Computed values

compound & space group & system & theory & remark & result \\
\hline
V7Ru5 & Cmmm & (010) surface, 12.6 Å film & PBEsol & - & density of states within about 0.2 eV of the Fermi energy 0.887 states/eV per atom \\
Zr$_3$Mg & P4/mmm & Mg$_\text{Zr}^{0}$ defect (next to 12 Zr), 36-atom host supercell & r²SCAN & - & density of states within about 0.4 eV of the Fermi energy 0.968 states/eV per atom \\
AlNi$_2$Ti$_2$ (101) surface & P4/mbm & slab thickness = 9.6 Å & PET-OMat-S (machine-learned potential) & - & surface energy 2.0 J/m2 \\
BiSnAg & R$\bar{3}$m & V$_\text{Sn}^{0}$ defect, 24-atom host supercell & HSE06 & - & density of states within about 0.4 eV of the Fermi energy 0.246 states/eV per atom \\
Al$_2$Ga$_2$Yb & I4/mmm & V$_\text{Ga}^{0}$ defect, 25-atom host supercell & r²SCAN & doubtful & density of states within about 0.4 eV of the Fermi energy 1.535 states/eV per atom \\
InAuHf (001) surface & Cmcm & slab thickness = 6.8 Å & r²SCAN & - & nearest-neighbor distance averaged over all atoms 2.776 angstrom; film thickness measured between the outermost atomic centers 6.035 angstrom; minimum distance between any two atoms 2.731 angstrom \\
Cd$_2$Li$_2$RbCsTe$_4$ & C222 & - & PBEsol & - & hole conductivity effective mass (directional harmonic mean) 0.395 m_e; Hill-averaged shear modulus G$_H$ 11.66 GPa; modulus of elasticity (Hill average) 29.40 GPa; largest normal-mode wavenumber at the simulation cell's Brillouin-zone center 296.9 cm⁻¹; enthalpy of mixing ΔH$_{mix}$ from the I$\bar{4}$m2 end members CsLiCdTe$_2$ and RbLiCdTe$_2$ 1.115 meV/atom; Hill-averaged Poisson ratio 0.260 \\
Ge5Si2 & Cm & B substituting for Si (site 3 of 4), 1 in 12 & r2SCAN+SOC & doubtful: it includes the strain energy of another functional's geometry & substitutional energy 1.0 eV \\
PbLi$_2$GeS$_3$Se (010) surface & Cm & slab thickness = 9.2 Å & PBEsol & - & electron affinity χ 3.1 eV \\
Ni17Si & C2/m & middle pair & PBEsol & - & shortest Si···Si pair distance d$_{min}$ 3.486 angstrom \\
NiLaSrO$_4$ (100) surface & I4mm & slab thickness = 5.7 Å & r²SCAN & - & net spin moment 0.2 μB per atom \\
LaIrAs2 & R-3m & (11-20) surface, 8.1 Å film & HSE06 & - & WF 3.9 eV \\
Mg4IrPdIn2 & P-6m2 & (11-20) surface, 11.5 Å film & HSE06 & - & density of states within about 0.2 eV of the Fermi energy 0.482 states/eV per atom \\
AlWTaTi (110) surface & F$\bar{4}$3m & slab thickness = 6.7 Å & EAM (force field) & - & surface energy 1.6 J/m2 \\
YIr2B2 & Fddd & (010) surface, 4.6 Å film & HSE06 & doubtful: it includes the strain energy of another functional's geometry & surface energy 2.1 J/m2 \\
Ga$_3$Zn$_3$Hf & R$\bar{3}$m & - & r²SCAN & - & cell parameter a 5.498 angstrom; lattice parameter c 14.20 angstrom \\